amorphous HfO2 film surface with an areal OH density of 6.7/nm², tetrakis(dimethylamido)hafnium adsorbed on a full inhibitor layer of benzenethiol (bound by PhSH + OH* → C6H5S* + H2O; 4.2 per nm²), less one molecule per cell,, 1.19 nm² cell by transition-state theory on ωB97M-V//r²SCAN+rVV10 (remark: not checked against measurements; one patch of a glass that a learned potential made; with estimated vibrations) => molecular desorption activation energy from the local Arrhenius slope at 250 °C 0.95 eV, log10 of the molecular desorption rate constant in s⁻¹ at 150 °C 7.7, log10 of the molecular desorption rate constant in s⁻¹ at 250 °C 9.9, log10 of the molecular desorption rate constant in s⁻¹ at 350 °C 11.4
α-cristobalite SiO2(101) with 4.9 single silanols per nm², reaction Hf-O-H* + Sn(NMe2)4 → Hf-O-Sn(NMe2)3* + HNMe2 (next cycle's ligand exchange; following O-H* + HfCl4 → O-HfCl3* + HCl and then O-HfCl3* + H2O → O-HfCl2(OH)* + HCl and then O-HfCl2(OH)* + H2O → O-HfCl(OH)2* + HCl and then O-HfCl(OH)2* + H2O → O-Hf(OH)3* + HCl; the grafted Hf is bonded to one O and one OH of the surface), 1.63 nm² cell by transition-state theory on ωB97M-V//r²SCAN+rVV10 (remark: r2SCAN+rVV10 missed its lab check on barriers; the products lie above the transition state) => log10 of the surface reaction rate constant in s⁻¹, starting from the adsorbed state, at 100 °C 11.5, log10 of the surface reaction rate constant in s⁻¹, starting from the adsorbed state, at 200 °C 11.8, log10 of the surface reaction rate constant in s⁻¹, starting from the adsorbed state, at 300 °C 12.0, log10 of the surface reaction rate constant in s⁻¹, starting from the adsorbed state, at 400 °C 12.1
amorphous In-Ga-Zn oxide (In:Ga:Zn = 2:2:1), O atom (bonded to 1 In, 1 Ga and 2 Zn; 3.45 Å from the defect) at interstitial H (charge -1; as a hydroxyl; nearest metals Zn at 2.3 Å, Ga at 2.4 Å, Ga at 2.4 Å, In at 2.8 Å and In at 2.9 Å) by LAK on r²SCAN geometries (remark: such values missed their lab check; a learned potential made the glass; it may ionize in a larger cell; metals trap two of the electrons, and in HSE06 such forms are almost never as stable as charge +1) => C_Q(¹⁷O) 1.53 MHz
two-atom system of uncharged Nb and Hf in free space, lowest electronic state found, relative to the separate atoms by scalar-relativistic MP2 (remark: not checked against measurements; lacks spin-orbit coupling, which matters here) => interaction energy at a separation of 1.2 Å 76.57 eV, interaction energy at a separation of 1.3 Å 45.48 eV, interaction energy at a separation of 2 Å -4.035 eV, interaction energy at a separation of 2.2 Å -2.865 eV
bare ruthenium(0001), reaction PhCOOH → C7H5O2* + H* (by O-H scission; PhCOOH = benzoic acid), 1.01 nm² cell by RPBE//r²SCAN+rVV10 (remark: r2SCAN+rVV10 missed its lab check on barriers) => activation energy from the adsorbed state 0.52 eV, ΔE‡ relative to the separated reactants 0.14 eV
gas-phase dissociative electron attachment e⁻ + BMe(NH2) → BMe + NH2⁻ by CCSD(T)//ωB97X-D3(BJ) (remark: not checked against measurements) => thermochemical reaction threshold ΔE(0 K) 3.71 eV
wurtzite ZnO in P63mc, #186, boron atom occupying a zinc lattice site by HSE06 + a hydrogenic model with r²SCAN's band mass (remark: the host's gap may be too narrow; this method missed its lab check) => donor level (+/0) above Ev 2.51 eV, donor level (+/0) below Ec 0.03 eV
gaseous SiF2ClBr, name: bromochlorodifluorosilane by binary-encounter-Bethe (BEB) theory on Hartree-Fock orbitals with an ωB97M-V threshold (remark: not checked against measurements) => electron-impact total ionization cross section (TICS) at 12 eV 0.0344 Å², electron-impact total ionization cross section (TICS) at 15 eV 0.796 Å², electron-impact total ionization cross section (TICS) at 20 eV 2.79 Å², electron-impact total ionization cross section (TICS) at 30 eV 6.13 Å², electron-impact total ionization cross section (TICS) at 50 eV 9.16 Å², electron-impact total ionization cross section (TICS) at 70 eV 10.0 Å²
W in Im-3m, #229, vacancy-mediated migration of sodium, on W's site, paired with a vacancy of W by r²SCAN => QTAIM charge of Na in the ground-state configuration 0.72 e, magnetic moment of Na in the lowest-energy state 0.0 μB, relaxation volume in the lowest-energy state -3.4 Å³, shortest Na-W distance in the lowest-energy state 2.73 angstrom
Si(100)-(2×1) with Cl-Si-Si-Cl surface dimers (one Cl per dimer atom), reaction SiH3Me → SiH2Me* + H* (opening one of the surface's Si-Si bonds; SiH3Me = methylsilane), 1.18 nm² cell by r²SCAN+rVV10 => Si-Si separation at the saddle point (bond formed in the reaction) 2.59 angstrom, H–Si separation at the saddle point for the bond that forms 2.02 angstrom, Si–H separation at the saddle point for the bond that breaks 1.87 angstrom, transition-state distance of the cleaved Si-Si bond 2.93 angstrom, lower bound on the saddle-point imaginary frequency 903 cm^-1
the gas-phase reaction Al(CH3CH(CH2)CH3)2Br → AlH(CH3CH(CH2)CH3)Br + CH3C(CH2)CH3 by RPBE//PBE0-D3(BJ) (remark: the same calculation in ωB97M-V missed its lab check on main-group barriers) => activation enthalpy ΔH‡ at 298 K, one step 99.0 kJ mol⁻¹
HfF4(100), reaction Hf(acac)* + 3 F* → Hf vacancy + HfF3(acac)(g) at a top Hf atom (originally bonded to 6 F), 1.52 nm² cell by ωB97M-V//r²SCAN+rVV10 (remark: not checked against measurements) => E_des(etch product) 4.66 eV